Simulation summary

* BaSi electrode on HfSiO4: r2SCAN with HSE06 band edges (remark: a learned potential made the glass; doubtful) p-type SBH 5.14 eV
* Os3Ta on amorphous Al2O3: r2SCAN with HSE06 band edges (remark: a learned potential made the glass; doubtful) p-type SBH 3.89 eV
* Sc0.6Al0.4O0.91N0.39–GaN interface: r2SCAN with hybrid band edges (remark: a learned potential made the glass) valence band offset (GaN relative to Sc0.6Al0.4O0.91N0.39) -0.0310 eV
* Ni3Pb electrode on SiO2: r2SCAN with HSE06 band edges (remark: a learned potential made the glass; doubtful) p-type SBH 5.11 eV
* Ta0.6Al0.4O2.1–GaN interface: r2SCAN with hybrid band edges (remark: a learned potential made the glass) valence band offset (GaN relative to Ta0.6Al0.4O2.1) 1.42 eV
* Be3Al electrode on SiO2: r2SCAN with HSE06 band edges (remark: a learned potential made the glass; doubtful) p-type SBH 5.40 eV
* La3Cu electrode on HfO2: r2SCAN with HSE06 band edges (remark: a learned potential made the glass; doubtful) p-type SBH 4.58 eV
* BaPt electrode on Al2O3: r2SCAN with HSE06 band edges (remark: a learned potential made the glass; doubtful) p-type SBH 5.02 eV
* Mo3In electrode on ZrO2: r2SCAN with HSE06 band edges (remark: a learned potential made the glass; doubtful) p-type SBH 3.85 eV
* OsTa electrode on HfO2: r2SCAN with HSE06 band edges (remark: a learned potential made the glass; doubtful) p-type SBH 3.94 eV
* Bi3Ni electrode on HfO2: r2SCAN with HSE06 band edges (remark: a learned potential made the glass; doubtful) p-type SBH 3.43 eV
* LaTi electrode on ZrO2: r2SCAN with HSE06 band edges (remark: a learned potential made the glass; doubtful) p-type SBH 4.32 eV
* BiW electrode on ZrO2: r2SCAN with HSE06 band edges (remark: a learned potential made the glass; doubtful) p-type SBH 3.58 eV
* ZrSi electrode on HfO2: r2SCAN with HSE06 band edges (remark: a learned potential made the glass; doubtful) p-type SBH 4.19 eV
* GaY electrode on ZrO2: r2SCAN with HSE06 band edges (remark: a learned potential made the glass; doubtful) p-type SBH 4.29 eV
* CoHf electrode on HfO2: r2SCAN with HSE06 band edges (remark: a learned potential made the glass; doubtful) p-type SBH 4.21 eV